Rh2BeSi (P4/mmm) was studied in r2SCAN meta-GGA, where its volume per atom equals 11.6 A^3/atom.